We ran DFT (PBE) on Pb_Hf in TiHfBN [R3m] (on 1 of 7 sublattice sites) and found that its near-Fermi-level density of states (DOS, window half-width ≈ 0.4 eV) is 0.346 states/eV per atom.
We ran revPBE on Se_Sb in β-MgAgSb (on 1 of 8 sublattice sites) and found that its near-Fermi-level density of states (DOS, window half-width ≈ 0.4 eV) is 0.258 states/eV per atom.